HISS run on HfO8Sn2V (space group Immm, No. 71) finished: electron effective mass = 3.04 m₀
SevenNet-l3i5+D3(BJ) (machine-learned potential) run on Sc2TaNbO8 (space group Cm) finished: Hill shear modulus = 48.08 GPa, Hill-averaged Young's modulus = 131.2 GPa, maximum zone-centre phonon frequency ω_max of the modelled cell = 856.6 1/cm, isotropic Poisson ratio (VRH) = 0.364, aggregate compressional wave velocity VP = 6.785 km s⁻¹, transverse wave speed cT in a polycrystalline solid = 3.135 km s⁻¹
BLYP run on W5Mo4, (100) film, about 9 Å thick finished: work function = 3.23 eV
MACE-MPA-0 (machine-learned potential) run on BaFeSi3 (space group I4mm, No. 107) finished: Hill shear modulus = 50.27 GPa, Hill-averaged Young's modulus = 130.4 GPa, elastic modulus C11 = 172.5 GPa, elastic modulus C12 = 58.11 GPa, elastic modulus C13 = 80.16 GPa, elastic modulus C33 = 187.2 GPa
PET-OMat-S (machine-learned potential) run on GaIn5Sr2Zn2 (space group Amm2, No. 38) finished: E_f = -0.34 eV/atom
PET-OMat-S (machine-learned potential) run on NiPd3 (space group I4/mmm, No. 139), (100)-oriented surface, slab thickness = 3.8 Å finished: specific surface energy = 1.52 J/m²
r²SCANh+SOC run on alpha-PbO (space group P4/nmm) finished: computed largest Eg near the Fermi energy = 1.979 eV, computed energy of the lowest unoccupied state relative to the highest occupied state = 1.979 eV; vs lab value: band gap = 1.9 eV (litharge (α, tetragonal))
r²SCAN run on Ge6C (space group C2/m), P substituting for Ge (site 5 of 6), 1 in 24 finished: N(E) within ~0.4 eV of EF = 0.093 states/eV per atom
GGA-PBEsol run on BaSSeZn (space group P2/m, No. 10) finished: volumetric mass density = 4.064 g/cc, mean nearest-neighbour (NN) spacing = 2.587 Å, lattice parameter along the a axis = 6.973 Å, unit-cell edge length b = 5.213 Å, cell parameter along the c axis = 7.086 Å, cell angle beta (conventional cell) = 95.47 °
optB88-vdW run on Al4Pt3Rh (space group R3, No. 146), Zn substituting for Pt (Zn_{Pt}), substitution level 1/12 finished: N(E) within ~0.4 eV of EF = 0.350 states/eV per atom
r²SCAN run on Cs4K4Te3Se (space group I4mm) finished: volumetric mass density = 3.461 g/cc, mean nearest-neighbour (NN) spacing = 3.499 Å, lattice parameter along the a axis = 7.819 Å, cell parameter along the c axis = 18.05 Å, mean interatomic distance between selenium and its 9 nearest neighbouring atoms = 3.702 Å, mean interatomic distance between tellurium and its 9 nearest neighbouring atoms = 3.781 Å
DFT-LDA run on Y2ZrInC (space group P4/mmm) finished: N(E) within ~0.4 eV of EF = 0.471 states/eV per atom
r²SCAN+D3(BJ)-ATM run on Ca2Sc3Se6 (space group C2/m, No. 12) finished: N(E) within ~0.4 eV of EF = 0.345 states/eV per atom
mBEEF run on 2H-niobium ditelluride finished: N(E) within ~0.4 eV of EF = 0.743 states/eV per atom
HISS run on SrZnO2 (strontium zinc oxide) (space group P3_121, No. 152), (10-10)-oriented surface, slab thickness = 6.5 Å (remark: doubtful: it includes the strain energy of another functional's geometry) finished: specific surface energy = 1.02 J/m²
HSE run on ZnAlNO (space group Pca21), (100) surface, 5.5 Å film finished: EA = 2.73 eV
r²SCAN run on Cd2Hg2Zn3Te7 (space group Cm), Bi substituting for Te (site 2 of 7), 1 in 21 finished: lattice parameter along the a axis = 7.780 Å, unit-cell edge length b = 4.493 Å, cell parameter along the c axis = 26.11 Å, ⟨d⟩ from the doped site to its 4 NNs = 2.813 Å, change in cell volume per atom = 0.157 %
HSE run on AgBi2ClSe3 (space group P2_1/m, No. 11) (remark: doubtful: it includes the strain energy of another functional's geometry) finished: E_f = -0.46 eV/atom
r²SCAN run on Ta3MnRu2 (space group P4/mmm), (110) surface, 6.4 Å film finished: work function = 4.68 eV
HSE run on AsGdOZn (space group P4/nmm, No. 129), (100)-oriented surface, slab thickness = 5.9 Å finished: computed band-gap energy = 0.90 eV
BEEF-vdW run on CaSi8Y3 (space group P-4m2, No. 115) finished: N(E) within ~0.4 eV of EF = 0.381 states/eV per atom
HSE run on Ba2CuZn (space group P6_3/mmc, No. 194), (10-11)-oriented surface, slab thickness = 11.2 Å finished: N(E) within ~0.2 eV of EF = 0.775 states/eV per atom
HSE06+D3(BJ) run on S3Se5 (space group P1, No. 1) finished: electron effective mass = 0.32 m₀
r²SCAN run on Ag2CdGeS3Te (space group P1, No. 1) finished: V/N = 25.0 Å^3/atom
HSE run on Cd3HgSe4 (space group Pmc21), (110) surface, 11.3 Å film finished: computed band-gap energy = 1.89 eV
HSE run on Al2In5P7 (space group P1, No. 1), Cd substituting for In (Cd_{In}) (site 3 of 5), substitution level 1/10 finished: ΔE_sub = 1.45 eV
BLYP run on AlIn2Ir2NiTi3 (space group Amm2, No. 38) (remark: doubtful: it includes the strain energy of another functional's geometry) finished: E_f = -0.55 eV/atom
PET-OMat-S (machine-learned potential) run on HgTe (space group P3221), Na substituting for Hg, 1 in 12 finished: ΔE_sub = -0.83 eV
MACE-MPA-0 (machine-learned potential) run on CaMgMo2O8 (space group P2) finished: mixing energy relative to MgMoO4 and CaMoO4 in the P2/c structure = 22.73 meV per atom
HSE run on Al3Cr2 (space group P4_132, No. 213), (110)-oriented surface, slab thickness = 9.1 Å finished: N(E) within ~0.2 eV of EF = 0.428 states/eV per atom
LDA (VWN) run on ScZr3Cu4 (space group P4/mmm) finished: N(E) within ~0.2 eV of EF = 1.170 states/eV per atom
r²SCAN run on Au20Cu14Pt (space group R3, No. 146) finished: N(E) within ~0.4 eV of EF = 0.294 states/eV per atom